r2SCAN+rVV10 run on GaN(0001) surface precovered with 3/4 ML OH and 1/4 ML H2O atop Ga, with 1.9 HF per nm² then adsorbed, A = 1.05 nm² per surface cell (remark: from a provisional projection; the polar slab has an unscreened field; the starting surface has a lower form) finished: mean F-Ga ICOHP (added F bonded to 1 Ga) = -6.40 eV, mean F-Ga bond order ICOBI (added F bonded to 1 Ga) = 0.57
r2SCAN+rVV10 run on HF-adsorbed β-Ga2O3(010) (rearranged, initially clean, 10.2 molecules/nm²), A = 1.37 nm² per surface cell (remark: a rebuilt layer, which a real surface needn't reach; from a provisional projection) finished: mean F-Ga ICOHP (added F bonded to 2 Ga) = -4.44 eV, mean F-Ga bond order ICOBI (added F bonded to 2 Ga) = 0.37